| crystal | symmetry | system | method | remark | result |
|---|---|---|---|---|---|
| Sr2Ag2PSb | P-6m2 | at 2 GPa | DFT (r2SCAN) | doubtful: the gap is so narrow that the bands may be crossed or inverted | calculated band gap 0.1 eV |
| tetragonal tungsten bronze K3Li2Nb5O15 | P4/mbm | under biaxial strain of +1.5% in the (110) plane | DFT-PBEsol | - | V/N 13 Å^3/atom |